{"formula": "Sr3TaN3", "sg": "P63/m", "xc": "r2SCAN", "valence-band hole effective mass within the ab plane [m_0]": 46, "hole effective mass along [001] [m_0]": 0.43}
{"formula": "ZnB2O4", "sg": "C2/c, monoclinic", "xc": "r2SCAN", "first-neighbor distance r(B–O) [angstrom]": 1.44, "first-neighbor distance r(Zn–O) [angstrom]": 2.01}
{"formula": "SrBiAs", "sg": "P21/m, monoclinic", "xc": "r²SCAN+rVV10", "volume per atom [Å³/atom]": 30.1}
{"formula": "CePO4", "sg": "P6222", "xc": "r²SCAN+U", "Ce 5d electron count per atom (filled states)": 1.0, "band center ε_5d − E_VBM of occupied Ce states [eV]": -5.59, "Ce 4f electron count per atom (filled states)": 1.2, "band center ε_4f − E_VBM of occupied Ce states [eV]": -0.27, "P 3p electron count per atom (filled states)": 1.0, "band center ε_3p − E_VBM of occupied P states [eV]": -7.24}
{"formula": "Ba2CaCu2ZnO6", "sg": "P4/mmm, tetragonal", "xc": "r²SCAN+U", "average Bader volume of Ba [Å3]": 24.3, "average Bader volume of Ca [Å3]": 11.1, "average Bader volume of Cu [Å3]": 10.5, "average Bader volume of Zn [Å3]": 22.5, "average Bader volume of O [Å3]": 13.9}
{"formula": "Na3CeRh2Se6", "sg": "C2/m, monoclinic", "xc": "r2SCAN", "Ce-5d N(E_F) per eV per Ce atom": 0.021, "Ce-4f N(E_F) per eV per Ce atom": 3.03, "Rh-4d N(E_F) per eV per Rh atom": 0.15, "Se-4p N(E_F) per eV per Se atom": 0.036}
{"formula": "TaMoO5", "sg": "C2/c, monoclinic", "xc": "HSE06", "theoretical direct band gap [eV]": 1.55}
{"formula": "Y2CoGa8", "sg": "P4/mmm, tetragonal", "xc": "r2SCAN", "plasma energy [eV]": 5.04, "r.m.s. Fermi speed [×10⁵ m/s]": 7.16, "resistivity–mean free path product (ρλ) [×10⁻¹⁶ Ω m²]": 14.8, "minimum plasma frequency [eV]": 3.30, "maximum plasma frequency [eV]": 5.72, "product of resistivity and electron mean free path along the most favourable axis [×10⁻¹⁶ Ω m²]": 11.8}
{"formula": "NbWMo2", "sg": "P4/mmm, tetragonal", "xc": "r2SCAN", "worst-axis resistivity scaling figure of merit ρ_0 × λ [×10⁻¹⁶ Ω m²]": 8.25}
{"formula": "Li2Ti2RhIrGa2", "sg": "P-4m2", "xc": "r2SCAN", "density of states at the Fermi level with spin-orbit coupling [per eV per atom]": 0.72}
{"formula": "Sr3Mg7Zn4", "sg": "C2/m, monoclinic", "xc": "r2SCAN", "volume-normalized absorption cross section of a small nanosphere in water (400–700 nm) [μm²/μm³]": 22, "volume-normalized absorption cross section of a small nanosphere in water (700–1350 nm) [μm²/μm³]": 3.3}
{"formula": "CrU2N3", "sg": "Immm, orthorhombic", "xc": "r2SCAN", "mean Bader effective charge Q_B of Cr [e]": 0.95, "mean Bader effective charge Q_B of U [e]": 1.99, "mean Bader effective charge Q_B of N [e]": -1.65}
{"formula": "Ag2BiAlSe4", "sg": "Pmn21, orthorhombic", "xc": "r²SCAN+rVV10", "bulk modulus [GPa]": 41}
{"formula": "CsHg3Cl7", "sg": "C2/m, monoclinic", "xc": "HSE06", "theoretical direct band gap [eV]": 3.56, "theoretical energy gap including spin-orbit interaction [eV]": 3.45, "theoretical smallest same-k valence-to-conduction gap with SOC [eV]": 3.55}
{"formula": "VCrRh6", "sg": "P-6m2, hexagonal", "xc": "r2SCAN", "maximum integrated spin magnetization within an atomic sphere [μB]": 2.49}
{"formula": "Ta2Nb4C3S3", "sg": "C2/c, monoclinic", "xc": "r2SCAN", "Ta 5d electron count per atom (filled states)": 3.8, "Ta 5d-band center vs. E_F (occupied states) [eV]": -4.63, "Nb 4d electron count per atom (filled states)": 4.1, "Nb 4d-band center vs. E_F (occupied states) [eV]": -4.11, "C 2p electron count per atom (filled states)": 3.2, "C 2p-band center vs. E_F (occupied states) [eV]": -5.19}
{"formula": "Rb2TaPo3O12", "sg": "R-3m, rhombohedral", "xc": "r2SCAN", "Ta-5d N(E_F) per eV per Ta atom": 0.13, "Po-6p N(E_F) per eV per Po atom": 0.021, "O-2p N(E_F) per eV per O atom": 0.18}
{"formula": "ScAg2Au", "sg": "Pmmn, orthorhombic", "xc": "r2SCAN", "bare Drude plasma energy [eV]": 4.25, "minimum Drude plasma frequency over polarization directions [eV]": 3.53, "energy of the lowest-lying plasmon [eV]": 10.25, "localized surface plasmon resonance quality factor −ε_1/ε_2 at 633 nm": 0.00, "percentage of solar radiation absorbed by an opaque slab [%]": 43, "visible light transmittance of a 10 nm film [%]": 30}
{"formula": "RuRh2Ga3", "sg": "P-3m1", "xc": "r2SCAN", "DOS(E_F) [per eV per atom]": 0.21}
{"formula": "SrIn2Sn2", "sg": "P-3m1, trigonal", "xc": "r2SCAN", "imaginary part of the interband dielectric function at 3 eV": 19, "imaginary part of the interband dielectric function at 5 eV": 5.1}
{"formula": "Sb4Te3", "sg": "R-3m, rhombohedral", "xc": "r²SCAN+rVV10", "DOS(E_F) [per eV per atom]": 0.040}
{"formula": "SrCo3B2", "sg": "P6/mmm, hexagonal", "xc": "r2SCAN", "electric field gradient (EFG) V_zz at strontium nuclei [×10²¹ V/m²]": 23.3, "electric field gradient asymmetry η at the strontium nucleus": 0.00, "Sr quadrupolar coupling magnitude [MHz]": 172, "highest Sr NQR frequency [MHz]": 28.6, "electric field gradient (EFG) V_zz at cobalt nuclei [×10²¹ V/m²]": -2.77, "electric field gradient asymmetry η at the cobalt nucleus": 0.12}
{"formula": "SrCuPu2N4", "sg": "Cmcm, orthorhombic", "xc": "r2SCAN", "magnetic moment per atom [μB/atom]": 0.88}
{"formula": "Bi2FeHfO6", "sg": "P21/c, monoclinic", "xc": "r²SCAN+U", "electric field gradient (EFG) V_zz at bismuth nuclei [×10²¹ V/m²]": 11.2, "electric field gradient asymmetry η at the bismuth nucleus": 0.95, "Bi quadrupolar coupling magnitude [MHz]": 114, "highest Bi NQR frequency [MHz]": 17.5, "electric field gradient (EFG) V_zz at iron nuclei [×10²¹ V/m²]": 15.8, "electric field gradient asymmetry η at the iron nucleus": 0.41}